{"formula": "C(10-11) slab", "sg": "R-3, No. 148", "case": "7.1-Å-thick slab passivated with hydrogen", "xc": "PBEsol", "ionization potential [eV]": 4.11}
{"formula": "Zr3WCo2Si3", "sg": "Amm2, No. 38", "xc": "PBE", "volume [Å³ per atom]": 15.5}
{"formula": "Ni6GaSi", "sg": "P4/mmm", "xc": "RPBE", "largest spin moment on one atom [μB]": 0.184}
{"formula": "rock-salt ZrC", "sg": "Fm-3m", "case": "(001) surface, 4.7 Å film", "xc": "PET-OMAD-S (machine-learned potential)", "surface energy [J/m²]": 1.76, "observed": "ZrC (Fm-3m): mean surface energy = 0.9 J/m²"}
{"formula": "Li2NbAsO6", "sg": "R3, No. 146", "case": "substitutional Sn on the As site, site fraction 1/4", "xc": "AM05", "net spin moment of the cell [μB]": 1, "largest spin moment on one atom [μB]": 0.124}
{"formula": "ordered Ge0.5Si0.5O2", "sg": "C2221, No. 20", "case": "neutral antisite Si on the Ge sublattice, 24-atom supercell, elemental reference states", "xc": "MACE-MPA-0+D3(BJ) (machine-learned potential)", "defect formation energy [eV]": -3.57}
{"formula": "In2Si2O7", "sg": "C2/m", "case": "(110) surface, 5.2 Å film", "xc": "PW91", "calculated band gap [eV]": 2.06}
{"formula": "Sb4Se3Te3", "sg": "C2/m", "case": "(010) surface, 8.3 Å film", "xc": "PBEsol+D3(BJ)", "ionization potential [eV]": 4.92}
{"formula": "InGa3Se4", "sg": "P21/m", "case": "sheet, 1 layer", "xc": "PBEsol+D3(BJ)", "calculated band gap [eV]": 1.76}
{"formula": "InGaAlP3", "sg": "P3m1", "xc": "r²SCAN", "hole mass (harmonic mean over directions) [m_e]": 0.262}
{"formula": "CoNi2", "case": "(0001)-oriented film, roughly 12 Å in thickness, a {111} face of the cubic parent, outermost nickel substituted with ruthenium", "xc": "optB88-vdW", "net moment [μB per atom]": 0.61}
{"formula": "ordered ZnS0.5Se0.5(10-10) slab", "sg": "P63mc, No. 186", "case": "slab thickness = 3.4 Å", "xc": "PBE", "electron affinity [eV]": 3.55}
{"formula": "CoNiSi4", "sg": "R-3m, No. 166", "case": "neutral vacancy on the Co sublattice, 24-atom supercell, elemental reference states", "xc": "PET-OMat-S (machine-learned potential)", "defect formation energy [eV]": 2.97}
{"formula": "CdCl2-type CdBr2", "sg": "R-3m, No. 166", "case": "2D sheet, thickness of 2 layers", "xc": "HSE06", "calculated band gap [eV]": 4.28, "observed": "bulk CdBr2 (R-3m): band gap = 4.5 eV"}
{"formula": "AgAl", "sg": "P-6m2, No. 187", "case": "at a (0001) biaxial strain of +0.8%", "xc": "LDA", "remark": "doubtful", "density of states within about 0.4 eV of the Fermi level [states/eV per atom]": 0.248}
{"formula": "rutile TiO2", "sg": "P42/mnm", "case": "(100) surface, 9.2 Å film", "xc": "HSEsol", "electron affinity [eV]": 4.84, "observed": "TiO2 (rutile, P42/mnm): electron affinity = 4 eV (single crystal, derived from Au barrier height, assuming effective mass 9 m0, Au Schottky barrier)"}
{"formula": "BiTeCl", "sg": "P63mc", "case": "sheet, 1 layer", "xc": "HSE06@PBE", "remark": "doubtful", "electron affinity [eV]": 4.78}
{"formula": "Li3Cl2I(110) slab", "sg": "I4/mmm, No. 139", "case": "slab thickness = 11.0 Å", "xc": "PBE0@PBE", "electron affinity [eV]": 0.96}
{"formula": "Hf3NbN4", "sg": "Pm-3m, No. 221", "xc": "PBEsol", "density [g/cm³]": 12.74, "mean distance to the nearest neighbour [Å]": 2.234, "lattice constant a [Å]": 4.468, "mean distance from Hf to its 6 nearest neighbours [Å]": 2.234, "mean distance from Nb to its 6 nearest neighbours [Å]": 2.234}
{"formula": "Ba4Pd8P3NSb4", "sg": "I4mm, No. 107", "xc": "PBEsol", "calculated band gap [eV]": 0.00}
{"formula": "InGaSSe", "sg": "Cm, No. 8", "case": "2D sheet, layer number N = 1", "xc": "PBE+D3(BJ)", "mean distance to the nearest neighbour [Å]": 2.456, "height between the outermost atoms [Å]": 5.067, "lattice constant a [Å]": 3.797, "lattice constant b [Å]": 6.604}
{"formula": "HgTe", "sg": "F-43m", "case": "(110) surface, 11.8 Å film", "xc": "optB88-vdW", "ionization potential [eV]": 5.10, "observed": "HgTe (F-43m): ionisation energy = 5.5 eV (photoelectric threshold)"}
{"formula": "ordered SnS0.5Se1.5", "sg": "P2/m, No. 10", "case": "substitutional Sb on the Sn site (site 3 of 4), doped with 12.5% antimony", "xc": "r2SCAN+D3(BJ)", "lattice constant a [Å]": 6.561, "lattice constant b [Å]": 3.802, "lattice constant c [Å]": 12.33, "mean distance from the doped site to its 6 nearest neighbours [Å]": 2.697, "change in volume per atom [%]": 0.516}
{"formula": "NiSnSb2(11-20) slab", "sg": "R3m, No. 160", "case": "slab thickness = 6.3 Å", "xc": "SevenNet-0 (machine-learned potential)", "surface energy [J/m²]": 0.16}
{"formula": "MgO", "case": "(0001)-oriented film, ~11 Å thick, outermost Mg replaced by Zn", "xc": "PBE", "ionization potential [eV]": 5.82}
{"formula": "HfZrS4", "sg": "P-3m1", "case": "Ti substituting for Zr, 1 in 9", "xc": "r2SCAN+rVV10", "calculated widest gap near the Fermi level [eV]": 0.883, "calculated gap between filled and empty levels [eV]": 0.883}
{"formula": "MgCd2S2Se(11-20) slab", "sg": "P3m1, No. 156", "case": "slab thickness = 8.4 Å", "xc": "PBEsol+D3", "calculated band gap [eV]": 2.08}
{"formula": "ZrS2", "sg": "P21/c", "case": "(001) surface, 9.3 Å film", "xc": "PET-MAD-S 1.6+D3(BJ) (machine-learned potential)", "surface energy [J/m²]": 1.09}
{"formula": "MnAu2", "sg": "I4/mmm", "case": "(001) surface, 17.4 Å film", "xc": "r²SCAN", "density of states within about 0.2 eV of the Fermi level [states/eV per atom]": 0.337, "spin polarisation near the Fermi level [%]": -24.96, "largest spin moment on one atom [μB]": 4.201}
{"formula": "hexagonal-diamond Ge(10-10) slab", "sg": "P63/mmc, No. 194", "case": "10.4-Å-thick slab passivated with hydrogen", "xc": "PBEsol", "electron affinity [eV]": 3.62}
{"formula": "Fe7Co", "sg": "Im-3m, No. 229", "xc": "TPSS", "density of states within about 0.4 eV of the Fermi level [states/eV per atom]": 0.757, "spin polarisation near the Fermi level [%]": 21.63, "largest spin moment on one atom [μB]": 2.376}
{"formula": "RuNi2Si6", "sg": "P-3m1, No. 164", "xc": "PBEsol", "lattice constant a [Å]": 3.845, "lattice constant c [Å]": 9.557}